Relaxed structures from a DFT study of interstitial H in amorphous In-W-Zn oxide (In:W:Zn = 3:1:2)

They can include metastable forms and reference structures, such as a clean host or a free molecule. Learned potentials proposed many of the starting structures, and made any amorphous part.

A periodic cell (HIn30O95W10Zn20, charge +1), relaxed in HSE06:
156
Lattice="12.6122 0 0 0 12.6122 0 0 0 12.6122" pbc="T T T"
Zn 12.147 6.275 0.045
Zn 8.37 2.119 0.139
O 0.993 7.562 0.325
O 9.928 11.799 0.268
O 0.055 0.005 0.358
O 8.794 8.917 0.413
O 6.061 10.918 0.481
Zn 4.254 9.999 0.59
O 10.323 6.897 0.701
O 7.634 3.768 0.766
O 2.301 4.532 0.789
Zn 2.653 6.541 0.833
O 1.006 10.289 0.823
In 11.575 10.679 1.026
In 8.176 10.862 0.997
W 1.869 12.394 1.038
Zn 5.908 0.318 1.145
In 8.807 5.484 1.095
O 5.126 2.18 1.237
In 10.949 0.948 1.342
O 2.21 1.471 1.326
O 3.42 11.458 1.57
O 6.702 6.067 1.71
O 3.995 8.511 1.828
O 12.301 5.598 2.01
O 9.012 1.435 2.073
O 11.925 2.616 2.091
Zn 9.723 8.288 2.131
Zn 0.823 8.605 2.061
In 6.188 3.867 2.274
Zn 3.528 2.462 2.384
O 11.46 9.155 2.497
O 7.282 12.26 2.506
O 9.933 4.424 2.576
O 2.247 6.898 2.787
O 11.214 12.019 2.781
W 11.823 4.198 2.908
O 8.694 10.005 2.906
O 1.369 12.095 2.862
O 4.32 4.094 3.126
O 8.731 6.862 3.06
O 6.604 8.61 3.066
O 6.758 2.156 3.468
W 3.71 7.988 3.533
O 1.024 3.991 3.611
W 6.987 6.966 3.582
O 1.957 9.313 3.628
W 8.191 1.129 3.666
O 5.025 6.687 3.709
In 6.546 10.657 3.753
In 3.083 11.201 3.754
O 4.95 11.975 3.872
O 3.236 1.51 4.078
O 6.958 4.957 4.09
In 10.316 10.325 4.094
Zn 8.873 4.371 4.262
O 4.349 9.432 4.365
In 12.598 12.407 4.355
In 1.564 5.815 4.495
O 9.222 2.378 4.551
O 9.118 12.259 4.63
O 11.402 4.507 4.704
O 0.036 7.162 4.943
In 1.767 2.534 5.018
O 12.489 1.651 5.134
In 4.721 4.538 5.06
In 4.939 0.953 5.215
O 3.045 7.166 5.218
O 11.998 10.638 5.215
O 7.067 0.577 5.306
In 0.723 9.105 5.273
O 7.216 7.312 5.381
O 9.929 8.489 5.364
O 1.915 11.769 5.547
Zn 10.877 2.683 5.568
In 10.814 6.607 5.664
O 2.531 4.369 5.802
O 6.929 10.525 5.763
O 9.248 5.352 5.896
O 5.145 2.785 6.092
In 8.21 8.97 6.364
W 8.333 12.274 6.491
O 5.339 5.613 6.722
In 7.466 5.499 6.878
O 9.27 10.788 6.924
O 4.228 12.398 6.88
O 2.291 1.652 6.953
O 9.34 0.898 7.107
O 1.575 8.62 7.08
In 3.875 7.101 7.226
W 2.24 12.438 7.246
O 4.343 9.141 7.349
O 10.817 2.919 7.415
H 3.465 9.563 7.45
In 5.565 10.817 7.592
O 11.9 6.322 7.666
O 0.401 12.445 7.706
O 7.565 3.645 7.807
O 7.052 12.324 7.847
In 2.09 4.255 7.889
O 2.029 6.321 7.893
In 5.658 3.1 8.038
Zn 12.18 1.65 8.071
O 11.928 8.976 8.136
O 2.617 10.894 8.149
W 0.511 7.662 8.226
O 7.242 9.357 8.2
Zn 11.494 4.515 8.3
Zn 9.131 2.663 8.484
O 8.083 6.432 8.615
O 0.47 3.389 8.675
O 3.863 3.811 8.808
Zn 12.129 10.87 8.756
O 4.733 6.995 9.235
Zn 8.824 10.288 9.231
O 2.461 0.511 9.317
In 6.809 7.749 9.437
O 10.452 11.18 9.541
O 5.446 1.873 9.745
Zn 3.457 2.043 9.707
O 10.176 4.1 9.745
O 5.243 11.246 9.771
O 11.63 1.133 9.944
O 8.596 1.428 9.871
O 1.031 7.863 9.905
In 6.829 0.345 10.001
Zn 9.112 5.638 10.099
Zn 4.2 5.292 10.221
In 3.169 11.222 10.157
O 8.861 8.588 10.309
O 0.845 10.899 10.307
O 2.228 5.057 10.578
In 0.778 0.358 10.74
O 7.936 11.328 10.731
In 9.877 0.07 10.782
O 10.783 6.751 10.831
Zn 4.078 8.005 10.813
In 11.458 3.022 10.971
O 5.786 4.676 11.164
O 6.065 8.376 11.249
Zn 6.347 10.308 11.214
O 0.846 2.307 11.486
O 3.354 2.819 11.512
O 3.226 9.566 11.477
In 1.014 9.214 11.595
W 9.882 8.066 11.687
In 5.506 2.771 11.838
W 1.821 3.886 11.839
O 8.256 6.363 11.774
O 12.576 4.531 11.933
O 11.286 9.211 11.905
O 2.55 12.316 11.926
O 6.815 1.11 12.109
O 10.211 1.878 12.217
O 4.083 6.612 12.168
In 6.156 6.424 12.323

A periodic cell (HIn30O95W10Zn20, charge +1), relaxed in r2SCAN:
156
Lattice="12.6122 0 0 0 12.6122 0 0 0 12.6122" pbc="T T T"
Zn 8.412 2.128 0.086
Zn 12.177 6.244 0.073
O 10.014 11.828 0.2
O 1.048 7.5 0.384
O 8.818 8.912 0.377
O 6.064 10.897 0.394
O 0.092 12.592 0.356
Zn 4.289 10.001 0.591
O 7.611 3.748 0.734
O 10.338 6.872 0.833
In 8.212 10.894 0.847
O 2.363 4.459 0.885
Zn 2.685 6.464 0.943
O 1.075 10.251 0.898
In 11.622 10.666 1.044
W 1.912 12.366 1.049
Zn 5.902 0.34 1.11
In 8.836 5.442 1.118
O 5.116 2.199 1.228
In 10.995 0.97 1.268
O 2.234 1.468 1.284
O 3.5 11.501 1.566
O 6.757 6.072 1.697
O 3.985 8.645 1.942
O 9.067 1.507 2.021
O 12.353 5.606 2.037
O 11.976 2.593 2.112
Zn 9.714 8.312 2.136
Zn 0.838 8.571 2.16
In 6.159 3.912 2.282
Zn 3.498 2.49 2.368
O 7.306 12.32 2.405
O 9.97 4.407 2.628
O 11.476 9.166 2.562
O 2.208 6.927 2.841
O 8.716 10.064 2.829
O 11.235 12.036 2.767
W 11.871 4.191 2.925
O 1.402 12.089 2.873
O 8.756 6.884 3.114
O 6.601 8.649 3.07
O 4.284 4.085 3.169
O 6.752 2.182 3.433
W 8.223 1.183 3.599
O 1.087 3.969 3.59
W 6.996 6.993 3.586
W 3.697 7.998 3.604
O 5.035 6.688 3.651
O 1.925 9.319 3.744
In 6.693 10.695 3.687
In 3.116 11.172 3.796
O 5.008 11.908 3.902
O 3.211 1.425 4.037
O 6.956 4.979 4.12
In 10.324 10.368 4.087
Zn 8.858 4.411 4.272
In 12.603 12.472 4.33
O 9.234 2.431 4.532
O 9.108 12.307 4.541
In 1.481 5.813 4.556
O 4.292 9.363 4.594
O 11.506 4.586 4.74
In 1.802 2.514 5.03
In 4.614 4.664 5.099
O 0.11 7.264 5.15
In 4.956 0.977 5.169
O 12.477 1.701 5.163
O 3.127 6.962 5.234
O 7.085 0.635 5.29
O 9.934 8.528 5.297
O 7.216 7.334 5.399
O 11.927 10.789 5.366
In 0.78 9.277 5.505
Zn 10.869 2.767 5.552
In 10.817 6.655 5.645
O 1.884 11.648 5.576
O 7.035 10.57 5.73
O 2.425 4.339 5.879
O 9.271 5.356 5.917
O 5.044 2.818 6.056
In 8.267 8.988 6.388
W 8.328 12.318 6.445
O 9.481 10.89 6.746
In 7.418 5.507 6.815
O 5.275 5.583 6.834
O 4.205 12.365 6.836
O 2.264 1.623 6.996
O 9.349 0.951 7.06
O 1.884 8.547 7.148
In 3.711 7.265 7.257
W 2.215 12.388 7.279
O 10.793 2.97 7.401
O 12.116 9.073 7.544
In 5.542 10.782 7.482
O 5.075 8.798 7.555
Zn 11.419 10.995 7.571
O 0.324 12.456 7.592
O 11.722 6.41 7.725
O 7.552 3.634 7.759
O 7.084 12.286 7.816
In 1.99 4.171 7.945
O 1.818 6.253 7.913
Zn 12.145 1.674 8.026
In 5.605 3.174 7.998
W 0.503 7.645 8.133
O 2.615 10.882 8.23
Zn 11.367 4.601 8.289
O 7.541 9.471 8.255
Zn 9.097 2.673 8.455
O 7.806 6.463 8.616
O 0.321 3.431 8.803
O 3.778 3.751 8.836
In 6.359 7.868 9.005
O 2.443 0.478 9.329
O 4.368 6.914 9.301
Zn 8.96 10.177 9.362
O 10.623 11.111 9.367
O 5.471 1.875 9.717
Zn 3.481 1.989 9.737
O 10.055 4.168 9.732
O 5.358 11.244 9.747
O 8.632 1.369 9.804
O 0.751 7.976 9.842
O 11.631 1.137 9.889
In 6.856 0.31 9.99
Zn 8.825 5.612 10.024
H 12.269 10.73 10.038
Zn 4.157 5.21 10.212
In 3.323 11.234 10.172
O 9.121 8.454 10.257
O 0.539 10.868 10.471
In 9.952 0.032 10.696
In 0.766 0.348 10.727
O 2.222 5.067 10.682
O 8.049 11.292 10.812
In 11.487 3.089 10.871
Zn 4.004 7.933 10.915
O 10.997 6.662 11.013
O 6.058 8.324 11.047
O 5.8 4.706 11.098
Zn 6.437 10.204 11.159
O 0.865 2.279 11.466
O 3.387 2.789 11.526
O 3.195 9.564 11.472
W 9.978 7.973 11.726
In 1.017 9.14 11.679
In 5.56 2.798 11.828
O 8.345 6.331 11.787
W 1.841 3.841 11.916
O 2.522 12.239 11.879
O 12.601 4.459 12.046
O 11.364 9.187 12.007
O 6.847 1.101 12.084
O 10.246 1.922 12.148
In 6.241 6.466 12.247
O 4.157 6.665 12.361

A periodic cell (HIn30O95W10Zn20, charge +1), relaxed in HSE06:
156
Lattice="12.6122 0 0 0 12.6122 0 0 0 12.6122" pbc="T T T"
Zn 8.399 2.147 0.108
Zn 12.166 6.251 0.063
O 10.002 11.815 0.214
O 1.037 7.518 0.367
O 8.822 8.927 0.408
O 6.092 10.891 0.394
O 0.092 12.602 0.389
Zn 4.302 9.995 0.586
O 7.634 3.771 0.766
O 2.343 4.473 0.829
O 10.333 6.877 0.827
Zn 2.683 6.483 0.915
O 1.054 10.262 0.885
In 8.219 10.887 0.911
In 11.612 10.67 1.044
Zn 5.935 0.351 1.097
In 8.814 5.476 1.136
W 1.907 12.354 1.05
O 5.13 2.207 1.217
In 10.985 0.959 1.288
O 2.255 1.434 1.298
O 3.478 11.476 1.559
O 6.734 6.092 1.69
O 3.977 8.64 1.943
O 9.06 1.472 2.037
O 12.337 5.583 2.032
O 11.935 2.603 2.126
Zn 0.831 8.579 2.138
Zn 9.721 8.312 2.154
In 6.169 3.927 2.273
Zn 3.539 2.46 2.387
O 7.29 12.31 2.42
O 9.956 4.429 2.623
O 11.47 9.181 2.558
O 2.224 6.911 2.832
O 11.243 12.031 2.777
W 11.838 4.194 2.931
O 8.713 10.069 2.87
O 1.417 12.076 2.881
O 8.728 6.89 3.098
O 6.596 8.656 3.085
O 4.31 4.084 3.17
O 6.772 2.193 3.418
W 8.218 1.192 3.613
O 1.042 3.978 3.627
W 6.981 7.003 3.588
W 3.691 7.989 3.593
O 5.03 6.701 3.651
O 1.915 9.3 3.729
In 6.673 10.705 3.702
In 3.107 11.137 3.786
O 4.979 11.892 3.918
O 3.22 1.46 4.066
O 6.954 4.994 4.1
In 10.332 10.371 4.092
Zn 8.861 4.429 4.287
In 0.008 12.448 4.326
O 9.224 2.43 4.533
In 1.508 5.807 4.541
O 9.103 12.318 4.542
O 4.276 9.351 4.575
O 11.446 4.56 4.734
In 1.788 2.515 5.038
O 12.489 1.672 5.149
In 4.658 4.601 5.101
O 0.099 7.224 5.126
In 4.925 0.936 5.206
O 3.1 7.002 5.229
O 7.067 0.618 5.266
O 9.947 8.522 5.307
O 11.956 10.757 5.343
O 7.217 7.345 5.382
In 0.766 9.221 5.469
Zn 10.876 2.731 5.568
O 1.905 11.637 5.584
In 10.819 6.648 5.673
O 7.041 10.571 5.728
O 2.459 4.332 5.863
O 9.248 5.394 5.931
O 5.088 2.781 6.068
In 8.273 8.995 6.358
W 8.315 12.314 6.429
O 9.487 10.913 6.728
O 5.286 5.603 6.783
In 7.415 5.519 6.85
O 4.212 12.335 6.855
O 9.29 0.969 7.033
O 2.294 1.572 6.972
O 1.858 8.56 7.131
In 3.728 7.288 7.233
W 2.204 12.363 7.276
O 10.809 2.945 7.418
In 5.543 10.783 7.498
O 5.083 8.809 7.567
O 12.093 9.042 7.559
Zn 11.425 10.978 7.584
O 0.333 12.441 7.59
O 11.768 6.388 7.725
O 7.548 3.651 7.783
O 7.079 12.274 7.802
In 2.039 4.226 7.928
O 1.851 6.285 7.901
In 5.631 3.126 8.002
Zn 12.182 1.678 8.058
W 0.511 7.653 8.132
O 7.571 9.441 8.225
O 2.619 10.884 8.247
Zn 11.418 4.568 8.314
Zn 9.106 2.689 8.466
O 7.804 6.459 8.645
O 0.397 3.42 8.742
O 3.811 3.75 8.806
In 6.375 7.877 9.005
O 2.428 0.474 9.335
O 4.391 6.915 9.274
Zn 8.962 10.182 9.346
O 10.627 11.119 9.374
O 5.465 1.857 9.71
Zn 3.47 1.994 9.704
O 8.642 1.364 9.799
O 10.089 4.168 9.752
O 0.764 7.987 9.83
O 5.36 11.254 9.755
O 11.635 1.143 9.918
In 6.867 0.317 9.982
Zn 8.881 5.648 10.049
H 12.221 10.762 10.071
Zn 4.182 5.215 10.187
In 3.335 11.253 10.174
O 9.091 8.488 10.308
O 0.493 10.887 10.499
O 2.23 5.055 10.641
In 9.943 0.026 10.696
In 0.771 0.356 10.74
O 8.053 11.316 10.769
In 11.456 3.066 10.921
Zn 4.013 7.948 10.883
O 10.946 6.684 11
O 6.061 8.332 11.032
O 5.779 4.693 11.141
Zn 6.466 10.214 11.162
O 3.186 9.574 11.448
O 0.849 2.287 11.478
O 3.363 2.786 11.501
W 9.962 7.99 11.75
In 1.013 9.16 11.669
In 5.522 2.785 11.819
O 8.328 6.35 11.808
W 1.832 3.852 11.875
O 2.506 12.231 11.885
O 12.599 4.477 11.994
O 11.351 9.181 12.019
O 6.841 1.128 12.067
O 10.233 1.901 12.172
In 6.23 6.471 12.244
O 4.159 6.693 12.338

A periodic cell (HIn30O95W10Zn20, charge +1), relaxed in r2SCAN:
156
Lattice="12.6122 0 0 0 12.6122 0 0 0 12.6122" pbc="T T T"
Zn 8.339 2.182 0.071
Zn 12.105 6.23 0.142
O 9.925 11.834 0.201
O 0.008 0.032 0.287
O 0.917 7.574 0.304
O 6.03 10.945 0.417
O 8.794 8.924 0.464
Zn 4.219 10.151 0.573
O 7.574 3.808 0.747
Zn 2.595 6.624 0.682
O 10.34 6.894 0.849
O 0.992 10.312 0.844
In 8.165 10.902 0.903
O 2.326 4.568 0.952
In 11.537 10.666 1.032
W 1.791 12.453 1.013
Zn 5.908 0.346 1.113
In 8.79 5.488 1.14
O 5.078 2.217 1.248
In 10.867 0.967 1.26
O 2.089 1.572 1.278
O 3.379 11.585 1.596
O 6.448 6.038 1.724
O 8.953 1.594 2.018
O 4.032 8.826 1.978
O 12.405 5.559 2.138
Zn 0.75 8.623 2.113
Zn 9.662 8.286 2.213
O 11.765 2.501 2.304
In 6.088 3.888 2.253
Zn 3.505 2.297 2.399
O 7.29 12.337 2.418
O 11.416 9.148 2.532
O 2.255 6.99 2.602
O 9.947 4.487 2.655
O 11.108 12.025 2.679
O 8.652 10.044 2.918
O 1.294 12.183 2.87
W 11.802 4.167 3.008
O 8.545 6.827 2.961
O 6.473 8.653 3.058
O 4.146 4.066 3.23
O 6.634 2.182 3.494
O 1.075 3.665 3.479
W 6.798 6.984 3.532
W 8.175 1.229 3.619
In 2.369 5.221 3.633
W 3.597 8.175 3.569
O 1.88 9.306 3.709
In 6.666 10.708 3.695
O 4.824 6.737 3.783
In 3.033 11.334 3.77
O 4.984 11.882 3.875
O 3.239 1.301 4.063
O 6.82 4.918 4.103
In 10.277 10.283 4.184
In 12.388 12.545 4.233
Zn 8.783 4.488 4.274
O 9.147 2.523 4.543
O 9.15 12.432 4.491
O 4.178 9.388 4.716
O 11.552 4.53 4.794
In 1.76 2.368 5.026
O 2.779 6.914 5.13
In 5 0.904 5.222
In 4.882 4.42 5.192
O 9.884 8.385 5.23
O 11.974 10.792 5.17
O 7.092 0.576 5.28
O 12.413 1.643 5.321
O 7.151 7.269 5.321
H 1.807 7.057 5.379
Zn 10.767 2.728 5.604
O 2.67 4.195 5.645
In 0.846 9.469 5.643
O 1.914 11.59 5.621
In 10.965 6.645 5.726
O 0.257 7.42 5.674
O 6.948 10.525 5.721
O 9.303 5.419 5.874
O 5.2 2.681 6.215
In 8.216 8.941 6.312
W 8.358 12.266 6.427
O 9.424 10.8 6.481
O 2.36 1.608 6.949
In 7.513 5.543 6.895
O 5.333 5.572 6.858
O 4.278 12.347 6.856
O 9.392 0.881 7.063
In 3.783 7.224 7.215
O 2.063 8.554 7.172
W 2.291 12.375 7.294
O 10.754 2.966 7.443
O 5.202 8.703 7.468
In 5.537 10.726 7.498
In 2.099 4.118 7.68
O 12.322 9.184 7.681
O 0.45 12.44 7.741
O 7.586 3.666 7.798
O 1.927 6.193 7.835
O 11.752 6.392 7.833
O 7.139 12.207 7.829
Zn 12.146 1.645 7.979
W 0.606 7.595 8.044
In 5.657 3.232 8.153
O 7.581 9.428 8.212
O 2.739 10.86 8.181
Zn 11.48 4.546 8.313
Zn 9.11 2.67 8.496
O 0.455 3.373 8.573
O 7.91 6.476 8.687
Zn 12.171 10.835 8.705
O 3.761 3.797 8.85
In 6.422 7.856 9.031
O 2.499 0.495 9.33
O 4.403 6.935 9.286
Zn 8.902 10.213 9.328
O 10.484 11.177 9.461
O 8.542 1.418 9.835
O 5.417 1.871 9.765
Zn 3.41 2.064 9.755
O 10.128 4.166 9.758
O 0.854 7.893 9.78
O 5.287 11.217 9.751
O 11.592 1.163 9.878
In 6.793 0.29 9.969
Zn 9.033 5.714 10.091
Zn 4.054 5.279 10.239
In 3.211 11.221 10.195
O 0.853 10.896 10.281
O 8.978 8.535 10.361
In 9.871 0.08 10.723
In 0.745 0.359 10.667
O 2.136 5.089 10.781
Zn 4.016 8.039 10.823
O 7.971 11.317 10.809
In 11.459 3.071 10.929
O 10.83 6.667 10.988
O 5.732 4.694 11.067
O 6.053 8.342 11.052
Zn 6.389 10.227 11.173
O 0.852 2.323 11.38
O 3.19 9.584 11.539
O 3.346 2.829 11.583
In 0.944 9.21 11.568
In 5.509 2.799 11.812
W 9.917 8.035 11.762
O 8.28 6.356 11.855
O 11.311 9.237 11.94
O 2.535 12.352 11.929
W 1.805 3.856 11.998
O 6.796 1.13 12.1
O 10.171 1.934 12.151
O 12.538 4.43 12.167
In 6.183 6.447 12.211
O 4.106 6.679 12.206

A periodic cell (HIn30O95W10Zn20, charge +1), relaxed in HSE06:
156
Lattice="12.6122 0 0 0 12.6122 0 0 0 12.6122" pbc="T T T"
Zn 8.328 2.205 0.09
Zn 12.108 6.247 0.114
O 9.909 11.832 0.21
O 0.011 0.036 0.314
O 0.929 7.588 0.304
O 6.057 10.942 0.416
O 8.806 8.948 0.482
Zn 4.24 10.14 0.565
Zn 2.6 6.607 0.684
O 7.609 3.836 0.793
O 10.341 6.907 0.843
O 0.967 10.32 0.836
O 2.32 4.543 0.889
In 11.521 10.681 1.03
In 8.171 10.905 0.96
W 1.793 12.423 1.022
Zn 5.938 0.368 1.101
O 5.087 2.251 1.24
In 8.797 5.511 1.159
In 10.868 0.975 1.27
O 2.109 1.518 1.308
O 3.363 11.543 1.597
O 6.422 6.058 1.73
O 8.954 1.571 2.034
O 4.015 8.811 1.978
O 12.393 5.564 2.122
Zn 0.727 8.638 2.097
O 11.763 2.569 2.229
In 6.094 3.913 2.249
Zn 9.662 8.293 2.221
Zn 3.524 2.302 2.405
O 7.27 12.34 2.429
O 11.4 9.174 2.527
O 2.281 6.938 2.612
O 9.952 4.518 2.671
O 11.115 12.045 2.677
O 8.523 6.84 2.945
O 1.311 12.145 2.884
W 11.803 4.189 3
O 8.644 10.059 2.951
O 6.465 8.664 3.066
O 4.157 4.083 3.244
O 6.652 2.203 3.478
O 1.06 3.698 3.512
W 6.785 7 3.526
W 8.173 1.25 3.63
W 3.579 8.152 3.552
In 2.389 5.21 3.693
O 1.857 9.262 3.696
In 6.65 10.724 3.705
O 4.825 6.755 3.783
In 3.027 11.279 3.768
O 4.954 11.862 3.897
O 3.247 1.334 4.074
O 6.82 4.936 4.093
In 10.274 10.277 4.199
In 12.404 12.517 4.223
Zn 8.789 4.511 4.29
O 9.144 2.529 4.548
O 9.125 12.449 4.485
O 4.138 9.366 4.697
O 11.53 4.539 4.785
In 1.76 2.367 5.032
O 2.78 6.904 5.139
O 11.987 10.771 5.146
In 4.965 0.876 5.241
In 4.916 4.398 5.193
O 9.888 8.382 5.236
O 7.067 0.576 5.26
O 12.425 1.635 5.253
O 7.15 7.285 5.299
H 1.823 7.055 5.396
Zn 10.792 2.727 5.605
In 0.84 9.443 5.633
O 1.927 11.549 5.632
O 2.691 4.172 5.661
O 0.243 7.411 5.697
O 6.937 10.529 5.72
In 10.957 6.645 5.753
O 9.283 5.448 5.9
O 5.222 2.661 6.201
In 8.21 8.948 6.28
O 9.411 10.815 6.435
W 8.328 12.263 6.402
O 5.341 5.596 6.818
O 2.372 1.553 6.924
In 7.503 5.549 6.926
O 4.269 12.328 6.868
O 9.337 0.876 7.046
In 3.798 7.246 7.221
O 2.058 8.551 7.158
W 2.273 12.347 7.291
O 10.767 2.938 7.451
O 5.2 8.726 7.499
In 5.523 10.736 7.51
In 2.124 4.164 7.683
O 12.327 9.173 7.684
O 0.449 12.429 7.729
O 7.574 3.672 7.807
O 1.95 6.216 7.83
O 11.78 6.38 7.841
O 7.123 12.192 7.811
Zn 12.163 1.644 8.02
W 0.611 7.598 8.039
In 5.669 3.173 8.134
O 7.622 9.386 8.185
O 2.738 10.858 8.196
Zn 11.503 4.523 8.332
Zn 9.111 2.677 8.499
O 0.497 3.37 8.53
O 7.884 6.456 8.721
Zn 12.174 10.825 8.723
O 3.792 3.785 8.816
In 6.435 7.869 9.037
O 2.475 0.484 9.332
O 4.428 6.933 9.274
Zn 8.911 10.212 9.311
O 10.487 11.186 9.462
Zn 3.406 2.053 9.715
O 8.549 1.408 9.828
O 5.415 1.854 9.753
O 10.147 4.162 9.775
O 0.858 7.899 9.763
O 5.282 11.228 9.758
O 11.601 1.157 9.91
In 6.801 0.293 9.956
Zn 9.045 5.722 10.114
Zn 4.093 5.271 10.213
In 3.212 11.229 10.197
O 0.846 10.901 10.3
O 8.968 8.556 10.398
In 9.859 0.069 10.721
In 0.749 0.357 10.695
O 2.158 5.081 10.729
Zn 4.031 8.036 10.82
O 7.972 11.334 10.765
In 11.434 3.052 10.963
O 10.807 6.694 10.988
O 6.061 8.346 11.046
O 5.725 4.682 11.117
Zn 6.41 10.236 11.174
O 0.834 2.323 11.398
O 3.322 2.813 11.546
O 3.191 9.589 11.521
In 0.949 9.218 11.569
In 5.465 2.784 11.8
W 9.909 8.051 11.781
W 1.797 3.866 11.942
O 8.273 6.372 11.883
O 2.528 12.337 11.943
O 11.307 9.234 11.951
O 6.788 1.161 12.087
O 12.548 4.457 12.1
O 10.156 1.919 12.164
In 6.181 6.449 12.221
O 4.115 6.694 12.211

A periodic cell (HIn30O95W10Zn20, charge -1), relaxed in r2SCAN:
156
Lattice="12.6122 0 0 0 12.6122 0 0 0 12.6122" pbc="T T T"
Zn 8.387 2.137 0.096
O 10 11.853 0.178
O 8.84 8.898 0.341
O 0.075 12.577 0.29
O 1.065 7.521 0.365
O 6.018 10.83 0.535
Zn 4.207 9.984 0.597
In 8.189 10.891 0.717
O 7.645 3.757 0.797
O 10.361 6.863 0.811
O 2.396 4.399 0.899
O 1.067 10.263 0.864
Zn 2.637 6.435 1.009
In 11.593 10.656 1.017
W 1.908 12.384 1.011
Zn 5.828 0.328 1.081
In 10.971 0.986 1.244
O 5.055 2.219 1.215
In 8.859 5.45 1.183
O 2.166 1.493 1.26
O 3.498 11.532 1.58
O 6.735 6.053 1.709
O 12.409 5.54 1.874
O 9.035 1.532 2.018
O 11.955 2.651 1.987
O 3.937 8.696 2.047
Zn 9.713 8.334 2.107
Zn 0.83 8.609 2.169
Zn 3.349 2.671 2.286
In 6.162 3.86 2.319
O 7.26 12.339 2.353
O 11.484 9.143 2.516
O 10.04 4.446 2.74
O 8.747 10.091 2.747
O 11.208 12.032 2.661
O 1.392 12.083 2.835
W 11.945 4.217 2.877
O 2.101 6.958 2.914
O 8.758 6.886 3.037
O 4.274 4.155 3.12
O 6.616 8.629 3.089
O 6.611 2.075 3.457
O 1.137 3.924 3.498
W 8.185 1.133 3.579
O 5.027 6.711 3.639
W 7 6.952 3.554
In 6.702 10.689 3.561
W 3.646 7.978 3.667
O 1.918 9.339 3.838
In 3.069 11.179 3.782
O 3.129 1.515 3.959
O 4.964 11.848 3.999
O 7.008 4.953 4.076
In 10.289 10.323 4.127
In 12.542 12.457 4.22
Zn 8.912 4.408 4.352
O 9.132 12.351 4.401
O 9.108 2.448 4.519
O 11.811 5.01 4.644
In 1.332 5.811 4.661
O 4.254 9.283 4.726
In 4.999 1.145 4.881
O 12.276 1.742 4.877
In 1.661 2.491 5
In 4.457 4.752 5.069
O 3.164 6.769 5.238
O 9.923 8.447 5.212
O 12.009 10.738 5.16
O 7.062 0.53 5.289
O 7.27 7.22 5.37
O 0.227 7.367 5.572
O 7.116 10.484 5.569
O 1.871 11.889 5.56
Zn 10.581 2.138 5.736
In 10.863 6.666 5.66
In 0.848 9.388 5.686
O 5.033 2.904 5.886
O 2.312 4.298 5.87
O 9.336 5.326 5.994
In 8.279 8.908 6.362
W 8.295 12.191 6.443
O 9.45 10.79 6.531
O 9.435 0.877 6.839
In 7.419 5.439 6.809
O 3.908 0.582 6.915
O 5.266 5.415 6.886
In 5.319 10.39 6.998
O 1.561 1.887 7.107
H 4.507 12.413 7.149
O 2.045 8.5 7.247
In 3.744 7.093 7.289
O 5.37 8.334 7.286
W 2.021 12.549 7.302
O 10.775 2.958 7.412
O 7.521 3.51 7.645
O 12.31 9.156 7.663
O 0.225 12.377 7.728
O 11.668 6.451 7.802
In 5.532 3.148 7.855
In 1.854 4.019 7.929
O 1.815 6.141 7.898
O 7.294 12.175 7.915
O 2.687 11.031 7.992
Zn 12.202 1.786 8.099
W 0.56 7.559 8.117
O 7.595 9.357 8.234
Zn 11.201 4.647 8.279
Zn 9.046 2.61 8.447
O 7.755 6.301 8.669
Zn 12.089 10.776 8.74
O 3.699 3.681 8.768
O 0.162 3.619 8.992
In 6.409 7.803 9.036
O 2.353 0.532 9.305
O 4.346 6.895 9.355
Zn 8.827 10.168 9.426
O 10.44 11.109 9.548
Zn 3.533 1.919 9.732
O 5.496 1.925 9.67
O 9.959 4.108 9.748
O 8.548 1.332 9.798
O 0.781 7.846 9.842
O 11.621 1.124 9.899
In 6.767 0.253 10.002
Zn 4.176 5.12 10.094
Zn 8.744 5.522 10.106
In 3.163 11.169 10.105
O 5.199 11.406 10.117
O 9.097 8.382 10.249
O 0.888 10.832 10.249
In 9.896 0.087 10.738
O 2.291 5.078 10.728
In 0.725 0.301 10.76
In 11.505 3.115 10.835
O 10.997 6.626 10.992
Zn 3.976 7.853 10.983
O 7.935 11.233 10.955
O 5.764 4.715 11.123
O 6.048 8.286 11.059
Zn 6.24 10.2 11.234
O 0.883 2.267 11.437
O 3.392 2.757 11.499
O 3.199 9.517 11.494
In 1.01 9.16 11.622
W 9.987 7.95 11.707
In 5.54 2.792 11.818
O 8.331 6.303 11.838
W 1.855 3.821 11.905
O 11.377 9.185 11.943
O 2.564 12.278 11.891
O 0.032 4.464 12.01
O 6.825 1.111 12.1
O 10.222 1.957 12.127
In 6.221 6.455 12.286
O 4.167 6.729 12.532
Zn 12.214 6.272 12.591
